TASK gives Ga_Hf defect near the interface between amorphous HfO$_2$ and the amorphous In$_3$GaZn$_2$O$_8$ beneath it (site in the amorphous HfO$_2$ film, 1.9 Å off interface 1, CN = 8 (O)) (remark: one site in one model; a metastable level in HSE06; includes a wider rearrangement of the stack; involves a charge at which the stack's own anions bond to each other; not converged with the cell's size; the same calculation in HSE06 missed its lab check) an ε(+1/0) − E$_{VBM}$, a-In$_3$GaZn$_2$O$_8$ of 0.50 eV.